r²SCAN+rVV10 run on amorphous SiO2 with 4.1 OH per nm², MoCl5 adsorbed on a full inhibitor layer of 1,3-dimethylimidazol-2-ylidene (bound by IMe + H* → C5H9N2*; 0.7 per nm²), 1.45 nm² cell (remark: one patch of a glass that a learned potential made; the slab has a lower form) finished: d(Cl_ads–H_surf), shortest = 2.16 Å, d(Mo_ads–O_surf), shortest = 1.88 Å, z-position of the precursor Mo relative to the top heavy atom of the undisturbed layer = 0.6 Å, net Bader charge on the adsorbed molecule = -0.35 e
r²SCAN+rVV10 run on amorphous MoO3 with 4.1 OH per nm² (a model of molybdenum's native oxide), MoCl5 adsorbed on a full inhibitor layer of 3-hexyne (bound by hexyne + H* → C6H11*; 2.7 per nm²), less one molecule per cell,, 1.46 nm² cell (remark: one patch of a glass that a learned potential made) finished: d(Cl_ads–H_surf), shortest = 2.01 Å, d(Mo_ads–O_surf), shortest = 2.11 Å, z-position of the precursor Mo relative to the top heavy atom of the undisturbed layer = -1.2 Å, net Bader charge on the adsorbed molecule = -0.08 e